Simulation summary

According to TASK, O vacancy with added S near the amorphous Al$_{2}$O$_{3}$/amorphous InGaZnO$_{4}$ interface (at a depth of 0.7 Å in amorphous InGaZnO$_{4}$ from interface 2) (remark: one site in one model; a metastable level in HSE06; the glass itself may hold the carrier; the passivant doesn't stay bonded at the defect; includes a wider rearrangement of the stack; an unsure charge correction; its depth differs with its charge; the same calculation in HSE06 missed its lab check) has a Fermi level above the amorphous InGaZnO$_{4}$ VBM at which charge states +6 and +5 have equal formation energy of 2.43 eV and a Fermi level above the amorphous InGaZnO$_{4}$ VBM at which charge states +5 and +4 have equal formation energy of 0.93 eV.
At the HISS level, an O vacancy with 2 N in place of 2 O beside it near the interface of amorphous SiO2 on amorphous InGaZnO4 (1.6 Å into the amorphous SiO2 from interface 1) (remark: one site in one model; includes a wider rearrangement of the stack; the same calculation in HSE06 missed its lab check) shows a Fermi level above the amorphous InGaZnO$_{4}$ VBM at which charge states +3 and +1 have equal formation energy of 2.36 eV and a Fermi level above the amorphous InGaZnO$_{4}$ VBM at which charge states +1 and 0 have equal formation energy of 2.70 eV.
At the r²SCAN level, Si replacing Hf, plus added H, near the interface of an amorphous HfO$_{2}$ layer on amorphous InGaZnO$_{4}$ (at a depth of 2.6 Å in amorphous HfO$_{2}$ from interface 1) (remark: one site in one model; includes a wider rearrangement of the stack; involves a charge at which the stack's own anions bond to each other; its depth differs with its charge; the same calculation in HSE06 missed its lab check) shows a Fermi level above the amorphous InGaZnO$_{4}$ VBM at which charge states +3 and +1 have equal formation energy of 0.56 eV.